{"formula": "TiNbSi4", "sg": "F222", "xc": "DFT (PBE)", "lattice constant a [Å]": 4.827, "lattice constant b [Å]": 8.347, "lattice constant c [Å]": 8.633, "density [g/cm³]": 4.834, "mean distance to the nearest neighbour [Å]": 2.552, "shortest distance between two atoms [Å]": 2.534}
{"formula": "Ga4As3Bi", "sg": "Pmm2", "case": "Si replacing As (site 1 of 2), with 16.7% silicon", "xc": "PW91", "density of states within about 0.4 eV of the Fermi level [states/eV per atom]": 0.152}
{"formula": "NbReSi", "sg": "P31m", "case": "neutral Si-site vacancy (6-fold site), 27-atom supercell, referenced to the pure elements", "xc": "DFT (PBEsol)", "defect formation energy [eV]": 1.70}
{"formula": "InGaAl4P6", "sg": "C222", "case": "neutral Li interstitial, 24-atom supercell, referenced to the pure elements", "xc": "rSCAN", "remark": "doubtful: it includes the strain energy of another functional's geometry", "defect formation energy [eV]": 0.65}
{"formula": "GeSc2Te4", "sg": "I-4m2", "xc": "PET-OMAD-S (machine-learned potential)", "energy of formation [eV per atom]": -0.82}
{"formula": "gallium", "sg": "Cmce", "case": "(010) face, 11.6 Å thin film", "xc": "r2SCAN+D3(BJ)", "remark": "doubtful", "density of states within about 0.2 eV of the Fermi level [states/eV per atom]": 0.561}
{"formula": "AlGa2P2As", "sg": "Imm2", "xc": "DFT (PBEsol)", "volume [Å³ per atom]": 21.0}
{"formula": "TiTa2Si6", "sg": "C222", "xc": "MACE-MPA-0 (machine-learned potential)", "volume [Å³ per atom]": 14.3}